First-principles data

Al<sub>2</sub>Co<sub>4</sub>MoTa [P4/mmm], -1.5% (001) biaxial strain by PBEsol+DMFT => largest local d moment surviving at long times in the paramagnet 0.542 Bohr magnetons, largest instantaneous d-shell magnetic moment 1.761 Bohr magnetons, quasiparticle mass enhancement factor m*/m<sub>b</sub> 1.904
LuNiO<sub>3</sub> [Pnma], +2.25% shear deformation between [010] and [100] by PBEsol+DMFT => largest local d moment surviving at long times in the paramagnet 0.689 Bohr magnetons, largest instantaneous d-shell magnetic moment 1.392 Bohr magnetons, quasiparticle mass enhancement factor m*/m<sub>b</sub> 2.938
Co<sub>3</sub>Sb<sub>4</sub>Sr<sub>2</sub> [P-4m2] by PBEsol+DMFT => largest local d moment surviving at long times in the paramagnet 0.589 Bohr magnetons, largest instantaneous d-shell magnetic moment 1.463 Bohr magnetons, quasiparticle mass enhancement factor m*/m<sub>b</sub> 1.763
CsMoO<sub>6</sub>S [P312] by PBEsol+DMFT => largest local d moment surviving at long times in the paramagnet 0.856 Bohr magnetons, largest instantaneous d-shell magnetic moment 1.654 Bohr magnetons
TiZnIn [P63/mmc] by PBEsol+DMFT => largest local d moment surviving at long times in the paramagnet 0.274 Bohr magnetons, largest instantaneous d-shell magnetic moment 1.750 Bohr magnetons, quasiparticle mass enhancement factor m*/m<sub>b</sub> 1.284
CoFe<sub>4</sub>Nb [F-43m] by PBEsol+DMFT => largest local d moment surviving at long times in the paramagnet 0.985 Bohr magnetons, largest instantaneous d-shell magnetic moment 1.990 Bohr magnetons, quasiparticle mass enhancement factor m*/m<sub>b</sub> 2.479
Pb2MnWO6 [Fm-3m] by PBEsol+DMFT => largest local d moment surviving at long times in the paramagnet 4.772 Bohr magnetons, largest instantaneous d-shell magnetic moment 4.795 Bohr magnetons
Cr<sub>4</sub>Ru [I4/m] by PBEsol+DMFT => largest local d moment surviving at long times in the paramagnet 0.245 Bohr magnetons, largest instantaneous d-shell magnetic moment 1.967 Bohr magnetons, quasiparticle mass enhancement factor m*/m<sub>b</sub> 1.285
RhNi3Ag2 [Amm2] by PBEsol+DMFT => largest local d moment surviving at long times in the paramagnet 0.505 Bohr magnetons, largest instantaneous d-shell magnetic moment 1.202 Bohr magnetons, quasiparticle mass enhancement factor m*/m<sub>b</sub> 2.511
Ag<sub>2</sub>Ta<sub>6</sub>TiV<sub>3</sub> [I4mm] by PBEsol+DMFT => largest local d moment surviving at long times in the paramagnet 0.370 Bohr magnetons, largest instantaneous d-shell magnetic moment 1.863 Bohr magnetons, quasiparticle mass enhancement factor m*/m<sub>b</sub> 1.137
K2CuC2O6 [Fdd2], at 3 GPa by PBEsol+DMFT => largest local d moment surviving at long times in the paramagnet 0.830 Bohr magnetons, largest instantaneous d-shell magnetic moment 0.925 Bohr magnetons
Mn3B4 [Immm], -2.4% biaxial strain in the (100) plane by PBEsol+DMFT => largest local d moment surviving at long times in the paramagnet 1.084 Bohr magnetons, largest instantaneous d-shell magnetic moment 2.133 Bohr magnetons, quasiparticle mass enhancement factor m*/m<sub>b</sub> 2.673
CrPt<sub>6</sub>V [P4/mmm], -1.5% (001) biaxial strain by PBEsol+DMFT => largest local d moment surviving at long times in the paramagnet 3.849 Bohr magnetons, largest instantaneous d-shell magnetic moment 4.016 Bohr magnetons
Co<sub>3</sub>MnNi<sub>3</sub>Pt [Amm2], +1% (010) biaxial strain by PBEsol+DMFT => largest local d moment surviving at long times in the paramagnet 3.353 Bohr magnetons, largest instantaneous d-shell magnetic moment 3.558 Bohr magnetons
BiO<sub>6</sub>Ti<sub>2</sub>Y [I4mm] by PBEsol+DMFT => largest local d moment surviving at long times in the paramagnet 0.939 Bohr magnetons, largest instantaneous d-shell magnetic moment 1.381 Bohr magnetons, quasiparticle mass enhancement factor m*/m<sub>b</sub> 4.469
NiSnBi [R-3m] by PBEsol+DMFT => largest local d moment surviving at long times in the paramagnet 0.021 Bohr magnetons, largest instantaneous d-shell magnetic moment 0.940 Bohr magnetons, quasiparticle mass enhancement factor m*/m<sub>b</sub> 1.096
Ti6Co5Ir [Immm], -2% uniaxial strain along [010] by PBEsol+DMFT => largest local d moment surviving at long times in the paramagnet 0.515 Bohr magnetons, largest instantaneous d-shell magnetic moment 1.618 Bohr magnetons, quasiparticle mass enhancement factor m*/m<sub>b</sub> 1.635
CuLu<sub>2</sub>O<sub>4</sub> [I4/mmm], using the Gd<sub>2</sub>CuO<sub>4</sub> cell parameters by PBEsol+DMFT => largest local d moment surviving at long times in the paramagnet 0.251 Bohr magnetons, largest instantaneous d-shell magnetic moment 0.804 Bohr magnetons, quasiparticle mass enhancement factor m*/m<sub>b</sub> 2.173
Fe10Ga5Si [Immm] by PBEsol+DMFT => largest local d moment surviving at long times in the paramagnet 2.331 Bohr magnetons, largest instantaneous d-shell magnetic moment 2.614 Bohr magnetons
MgCuZn2O4 [I-42m] by PBEsol+DMFT => largest local d moment surviving at long times in the paramagnet 0.945 Bohr magnetons, largest instantaneous d-shell magnetic moment 0.976 Bohr magnetons
Ca<sub>2</sub>MoO<sub>6</sub>Ru [C2/m] by PBEsol+DMFT => largest local d moment surviving at long times in the paramagnet 0.625 Bohr magnetons, largest instantaneous d-shell magnetic moment 1.600 Bohr magnetons, quasiparticle mass enhancement factor m*/m<sub>b</sub> 1.819
CrP<sub>8</sub>V [C2], using the TiCrP<sub>8</sub> cell parameters by PBEsol+DMFT => largest local d moment surviving at long times in the paramagnet 0.955 Bohr magnetons, largest instantaneous d-shell magnetic moment 2.111 Bohr magnetons, quasiparticle mass enhancement factor m*/m<sub>b</sub> 1.969
Y3ZrIr2Rh2 [P4mm] by PBEsol+DMFT => largest local d moment surviving at long times in the paramagnet 0.073 Bohr magnetons, largest instantaneous d-shell magnetic moment 1.204 Bohr magnetons, quasiparticle mass enhancement factor m*/m<sub>b</sub> 1.041
Mn<sub>2</sub>Sc<sub>2</sub>Ta [Cmmm] by PBEsol+DMFT => largest local d moment surviving at long times in the paramagnet 0.772 Bohr magnetons, largest instantaneous d-shell magnetic moment 2.120 Bohr magnetons, quasiparticle mass enhancement factor m*/m<sub>b</sub> 1.628